Calculated properties

Calculations on ScNiCu₂ [I4/mmm, no. 139] with r²SCAN yield a formation energy of -0.25 eV per atom. With r²SCAN, we obtain for LaMg2SnN [P4/mmm] a states at the Fermi level of 0.066 per eV per atom. With HSE, we obtain for Ba₄AgI₂Br [P2/m, no. 10] a sizes of the largest moments within atomic spheres (Ag) of 0.13 μB. With r2SCAN+U+rVV10, we obtain for hohmannite (Fe₂O(SO₄)₂·8H₂O) [P1̄, no. 2] a shear modulus of 15.7 GPa, a Young's modulus of 41.0 GPa, a Poisson ratio of 0.31, a density of 2.35 g/cm³, a hydrostatic bulk modulus of 33.8 GPa and a universal anisotropy index of 1.1. Measurements on it find a density of 2.2 g/cm³ (hohmannite, triclinic, specific gravity of mineral).